Computed values

compound & space group & method & B$_{0}$ [GPa] \\
\hline
Heusler Ni$_{2}$MgIn & - & GGA-PBEsol & 122 \\
SbAsV2O8 & P1 & PET-OMat-S (machine-learned potential) & 52 \\
Hg$_{6}$SSe$_{4}$Te & P3m1 & MACE-MPA-0 (machine-learned potential) & 40 \\
ordered Sn$_{0.25}$Ge$_{0.75}$S & Cmmm & SevenNet-0 (machine-learned potential) & 56 \\